triclinic Hf2V7C6 [P1], on the lattice of Hf2Nb7C6 by r²SCAN → nearest-neighbor distance averaged over all atoms 2.073 Å, average distance from the V site to its first coordination shell 2.153 Å
tetragonal ordered LaP0.2Sb0.8 [I4/mmm], +3.6% biaxial strain in the (001) plane, other dimensions held by r²SCAN → nearest-neighbor distance averaged over all atoms 3.174 Å, shortest P nearest-neighbour distance 3.024 Å, distance from phosphorus to the furthest atom in its first coordination sphere 3.356 Å
trigonal Eu2MnH6 [P-3m1], on the lattice of Eu2MgH6 by PBEsol → nearest-neighbor distance averaged over all atoms 1.885 Å, average nearest-neighbor distance at the 6-coordinate Mn site 1.719 Å
In2TiSe3 [P21/m], on the lattice of In2HfSe3 by rev-vdW-DF2 → nearest-neighbor distance averaged over all atoms 2.707 Å, average nearest-neighbor distance at the 6-coordinate Ti site 2.623 Å
triclinic Pd2Au8InSn [P-1], -2.25% biaxial strain in the (001) plane, other dimensions held by r²SCAN → nearest-neighbor distance averaged over all atoms 2.779 Å, shortest Sn nearest-neighbour distance 2.773 Å, distance from tin to the furthest atom in its first coordination sphere 3.007 Å
hexagonal Ti4AlC2Te [P-6m2], on the lattice of Ti4AlC2Se by r²SCAN → nearest-neighbor distance averaged over all atoms 2.286 Å, average nearest-neighbor distance at the 6-coordinate Te site 2.732 Å
orthorhombic Pb3SnSe3Te [Amm2] by r²SCAN (remark: doubtful) → nearest-neighbor distance averaged over all atoms 3.067 Å
trigonal Co2Ga2Se5 [P-3m1], on the lattice of Mn2Ga2Se5 by rVV10 → nearest-neighbor distance averaged over all atoms 2.512 Å, average nearest-neighbor distance at the 6-coordinate Co site 2.595 Å
spinel Ge2SiN4, -2.25% biaxial strain in the (001) plane, other dimensions held by PBEsol → nearest-neighbor distance averaged over all atoms 1.821 Å, shortest N nearest-neighbour distance 1.769 Å, distance from nitrogen to the furthest atom in its first coordination sphere 1.981 Å
hexagonal HfNiGa [P-62m], +3% uniaxial strain along [0001], other dimensions held by r²SCAN → nearest-neighbor distance averaged over all atoms 2.572 Å, shortest Ga nearest-neighbour distance 2.476 Å, distance from gallium to the furthest atom in its first coordination sphere 2.564 Å
SnSiGeO6 [P1], +2.4% biaxial strain in the (010) plane, other dimensions held by r²SCAN → nearest-neighbor distance averaged over all atoms 1.700 Å, shortest Si nearest-neighbour distance 1.618 Å, distance from silicon to the furthest atom in its first coordination sphere 1.637 Å
orthorhombic ordered Ge0.25Si0.75O2 [Cmmm], on the lattice of SnSi3O8 by PBEsol → nearest-neighbor distance averaged over all atoms 1.825 Å, average nearest-neighbor distance at the 6-coordinate Ge site 1.924 Å
trigonal ordered Hf0.5Ti1.5SiC3 [P3m1], +2.4% uniaxial strain along [11-20], other dimensions held by PBEsol → nearest-neighbor distance averaged over all atoms 1.978 Å, shortest Si nearest-neighbour distance 1.865 Å, distance from silicon to the furthest atom in its first coordination sphere 1.999 Å
orthorhombic Ag2SnSSe2 [Cmc2_1], +2.25% shear strain between [010] and [100] by HSE06 → nearest-neighbor distance averaged over all atoms 2.525 Å, shortest Ag nearest-neighbour distance 2.604 Å, distance from silver to the furthest atom in its first coordination sphere 2.721 Å
Hf3VRh4 [I4/mmm], on the lattice of Nb3VRh4 by PBEsol → nearest-neighbor distance averaged over all atoms 2.739 Å, average nearest-neighbor distance at the 12-coordinate Hf site 2.758 Å
orthorhombic In2AlAsSb2 [F222], on the lattice of In2AlPSb2 by PBEsol → nearest-neighbor distance averaged over all atoms 2.764 Å, average nearest-neighbor distance at the 4-coordinate As site 2.772 Å
monoclinic KH2PO3Se [Cm], +1.2% shear strain between [100] and [010] by r²SCAN → nearest-neighbor distance averaged over all atoms 1.522 Å, shortest P nearest-neighbour distance 1.527 Å, distance from phosphorus to the furthest atom in its first coordination sphere 1.582 Å
trigonal ordered Hf0.5Zr0.5SeTe [P-3m1], on the lattice of HfTiSe2Te2 by rev-vdW-DF2 → nearest-neighbor distance averaged over all atoms 2.765 Å, average nearest-neighbor distance at the 6-coordinate Zr site 2.686 Å
rhombohedral Rh2Pt3Cu2 [R3m], on the lattice of Co2Pt3Cu2 by PBEsol → nearest-neighbor distance averaged over all atoms 2.555 Å, average nearest-neighbor distance at the 12-coordinate Rh site 2.650 Å
tetragonal YTiPt2 [P4/mmm], on the lattice of YHfPt2 by r²SCAN → nearest-neighbor distance averaged over all atoms 2.859 Å, average nearest-neighbor distance at the 8-coordinate Ti site 2.749 Å
triclinic CH3N3O2Se [P-1], on the lattice of CH3N3O2S by HSE06+D3 → nearest-neighbor distance averaged over all atoms 1.266 Å, average nearest-neighbor distance at the 2-coordinate Se site 1.610 Å
monoclinic FeCo3Pt3 [Cm], on the lattice of FeCo3Ni3 by PBEsol → nearest-neighbor distance averaged over all atoms 2.366 Å, average nearest-neighbor distance at the 12-coordinate Pt site 2.492 Å
V7Cr6 [R-3m], +4.5% biaxial strain in the (0001) plane, other dimensions held by r²SCAN → nearest-neighbor distance averaged over all atoms 2.482 Å, shortest V nearest-neighbour distance 2.339 Å, distance from vanadium to the furthest atom in its first coordination sphere 3.082 Å
monoclinic ordered CrZr0.5Ti0.5N2 [C2/m], spins 120° spiral by PBEsol → nearest-neighbor distance averaged over all atoms 2.055 Å